crystal, system, method, remark, net Bader charge per area of the lower MoSi2 [e/nm²], net Bader charge per area of the TiN [e/nm²], net Bader charge per area of the upper MoSi2 [e/nm²]
C11b MoSi2(110) / 2 atomic planes of rock-salt TiN(001) / C11b MoSi2(110) junction, "listed from the bottom up, matched at 6:12:6 surface cells, strained by up to 2.5%, each crystal's close-packed rows turned from the last one's by 3° then 3°", r2SCAN meta-GGA, an idealized interface, -1.4, 2.8, -1.4